* CeLi2P2 in P4/nmm, using the CeRh2P2 cell parameters: DFT (PBEsol) calculated electronic band gap 0.0 eV
* ZnO, 2D sheet: HSE06@PBE calculated electronic band gap 2.7 eV